Relaxed structures from a DFT study of Cl substituting for Si at the (113) twin boundary in C54 TiSi2

They can include metastable forms and reference structures, such as a clean host or a free molecule. Learned potentials proposed many of the starting structures, and made any amorphous part.

A slab (96 Si and 48 Ti atoms), relaxed in r2SCAN with the first 20 atoms held:
144
Lattice="9.5151 0 0 3.6002 7.5218 0 0 0 40.75" pbc="T T F"
Si 5.832 3.123 18.405
Si 10.589 3.123 18.405
Si 4.633 6.003 18.535
Si 9.391 6.003 18.535
Ti 3.577 1.875 18.972
Ti 8.335 1.875 18.972
Si 1.158 0.936 19.682
Si 5.915 0.936 19.682
Ti 2.395 4.929 19.682
Ti 7.152 4.929 19.682
Si 4.847 6.037 20.796
Si 9.605 6.037 20.796
Si 2.337 2.722 20.983
Si 7.095 2.722 20.983
Si 7.171 7.128 21.169
Si 11.928 7.128 21.169
Ti 4.743 3.61 21.492
Ti 9.501 3.61 21.492
Ti 1.103 0.764 22.145
Ti 5.861 0.764 22.145
Si 5.864 4.941 6.496
Si 10.785 4.683 6.569
Si 4.755 1.361 6.83
Si 7.293 1.44 6.801
Si 9.567 6.728 6.791
Ti 3.618 3.81 7.311
Ti 8.363 3.941 7.284
Ti 7.263 6.708 7.848
Ti 11.937 6.704 7.873
Si 6.012 3.096 8.002
Si 10.777 2.713 8.158
Si 4.81 5.71 8.524
Si 3.392 1.587 8.822
Si 8.514 1.579 8.836
Si 9.642 5.513 8.805
Ti 5.956 0.49 9.423
Si 2.39 4.486 9.448
Si 7.208 4.541 9.487
Ti 1.208 0.454 9.63
Ti 4.779 3.379 10.187
Ti 9.554 3.386 10.275
Si 7.211 6.836 10.393
Si 11.976 6.833 10.412
Si 7.177 2.201 10.96
Si 2.416 2.219 11.055
Si 4.774 5.729 11.15
Si 9.521 5.739 11.244
Si 4.769 1.097 11.707
Si 9.491 1.12 11.769
Ti 2.412 4.587 11.991
Ti 7.183 4.576 11.988
Ti 6.001 7.488 12.539
Ti 10.763 7.495 12.554
Si 4.817 3.42 12.75
Si 9.581 3.419 12.805
Si 3.651 6.34 13.34
Si 8.382 6.344 13.357
Si 2.362 2.314 13.549
Si 7.114 2.328 13.52
Si 5.937 5.222 14.093
Si 10.708 5.229 14.109
Ti 4.769 1.17 14.29
Ti 9.523 1.168 14.316
Ti 3.59 4.081 14.911
Ti 8.341 4.083 14.922
Si 2.419 0.011 15.094
Si 7.172 0.019 15.098
Si 5.992 2.91 15.716
Si 10.747 2.915 15.73
Si 3.562 6.449 15.861
Si 8.323 6.452 15.868
Si 3.542 1.811 16.433
Si 8.296 1.816 16.441
Ti 5.988 5.263 16.629
Ti 10.747 5.265 16.634
Ti 1.191 0.713 17.244
Ti 5.948 0.714 17.246
Si 3.607 4.073 17.483
Si 8.361 4.074 17.489
Si 7.143 7.069 18.027
Si 11.903 7.068 18.03
Si 2.36 4.873 22.313
Si 7.115 4.873 22.314
Si 3.531 1.902 22.947
Si 8.288 1.901 22.946
Si 4.797 5.928 23.193
Si 9.555 5.929 23.192
Si 5.937 3.075 23.69
Si 10.696 3.077 23.688
Ti 7.149 7.058 23.85
Ti 11.907 7.059 23.851
Ti 3.537 4.167 24.489
Ti 8.295 4.166 24.486
Si 1.135 0.721 24.681
Si 5.894 0.721 24.681
Si 5.936 5.321 25.294
Si 10.693 5.324 25.297
Si 3.587 1.815 25.455
Si 8.348 1.812 25.456
Si 3.601 6.436 26.029
Si 8.361 6.432 26.025
Ti 5.944 2.955 26.238
Ti 10.7 2.957 26.234
Ti 2.353 0.06 26.823
Ti 7.112 0.063 26.828
Si 3.539 4.114 27.024
Si 8.291 4.114 27.021
Si 4.713 1.205 27.614
Si 9.465 1.213 27.626
Si 5.955 5.228 27.771
Si 10.721 5.234 27.775
Si 2.411 2.304 28.369
Si 7.17 2.303 28.384
Ti 3.584 6.382 28.576
Ti 8.342 6.379 28.571
Ti 9.526 3.465 29.143
Ti 4.755 3.46 29.16
Si 5.937 7.512 29.384
Si 10.709 7.506 29.398
Si 2.344 4.615 29.895
Si 7.112 4.589 29.859
Si 4.784 1.077 30.129
Si 9.568 1.085 30.165
Si 4.763 5.734 30.736
Si 9.533 5.75 30.733
Ti 2.42 2.25 30.93
Ti 7.166 2.239 30.956
Ti 7.1 6.896 31.57
Ti 11.868 6.917 31.622
Si 4.783 3.393 31.717
Si 9.579 3.45 31.653
Si 7.191 4.473 32.242
Si 5.744 0.463 32.332
Si 2.541 4.447 32.275
Si 1.148 0.511 32.404
Si 8.59 1.826 33.084
Si 3.715 1.832 33.201
Ti 4.773 5.617 33.259
Ti 9.494 5.552 33.308
Ti 6.177 2.698 33.744
Ti 10.811 2.943 33.825
Si 11.867 5.657 34.194
Si 7.054 5.186 34.464
Si 8.527 3.391 34.93
